When IrBa₃N₃ [#176] is calculated with DFT-r2SCAN, the shear modulus μ is 30 GPa and the elastic modulus (E) is 77 GPa.

When Ga₁₁VNb₁₈ [#5] is calculated with DFT-PBEsol, the bulk elastic modulus is 181 GPa.

We ran r2SCAN+rVV10 on Si₂CN₄ [#41] and found that its magnetic moment per atom is 0.0 μB per atom.

We ran DFT-r2SCAN on PtGa [P4/mmm] and found that its crystallographic density Dx is 14.81 g/cm3, its formation energy with respect to competing phases is 218 meV per atom, its cohesive energy per atom is 4.75 eV per atom and its total DOS at the Fermi energy is 0.37 per eV per atom.

When Sc2PTe [R-3m] is calculated with r2SCAN+rVV10, the volume per atom is 22 Å^3/atom.

We ran DFT-r2SCAN on Rh₂CaSi₂ [#139] and found that its crystallographic density Dx is 6.04 g/cm3, its formation energy with respect to competing phases is -115 meV per atom, its cohesive energy per atom is 5.51 eV per atom and its total DOS at the Fermi energy is 0.28 per eV per atom.

We ran DFT-r2SCAN on LiGa3As2Te2 [P-4m2] and found that its bulk elastic modulus is 46 GPa.

When Co3Al2B2 [Cmmm] is calculated with DFT-r2SCAN, the volume per atom is 10 Å^3/atom.

When Al₁₅Cu₁₆SbSe₁₆S₁₆ [#5] is calculated with r2SCANh, the magnetic moment per atom is 0.0 μB per atom.

We ran DFT-HSE06 on Cd₃LaAs₃ [#40] and found that its theoretical Eg (direct) is 0.95 eV.

We ran DFT-r2SCAN on Heusler AlPd₂Sc [#225] and found that its formation enthalpy is -1.0 eV per atom.

We ran DFT-r2SCAN on CoTa₄Ge [#124] and found that its theoretical bandgap energy is 0.0 eV.

We ran the study of adsorption in HSE06+D4 (starting from r2SCAN's structures) on a (101̄0)-oriented ReHfSi surface [#189] and found that its E_ads(H) from HSE06+D4 is -1.364 eV.

When TiS2 [R-3m] is calculated with HSE06+D3, the magnetic moment per atom is 0.0 μB per atom.

We ran G₀W₀@r2SCAN (with r2SCAN's spin-orbit coupling added) on Rb2HgSe2 [Pbam] and found that its theoretical direct bandgap Eg,dir (G0W0 with SOC) is 3.59 eV and its theoretical Eg,dir − Eg (G0W0+SOC) is 0.04 eV.

We ran r2SCAN+rVV10 on NaPH2 [C2/c] and found that its bulk elastic modulus is 19 GPa.